Simulation summary

Formula & Symmetry & Theory & Result & experimental value \\
\hline
B3 CaO & - & HSE06, of the electrons alone, at long wavelengths & linear birefringence 0.000; index of refraction 1.702 & CaO (lime, Fm-3m): refractive index 1.838 (at 589 nm) \\
Cs2Re2S5 & R-3c, No. 167 & r2SCAN+rVV10 & crystallographic density D_x 5.14 g/cc; E_hull (compound itself excluded from the hull) 16 meV atom⁻¹; energy of cohesion 4.61 eV per atom & - \\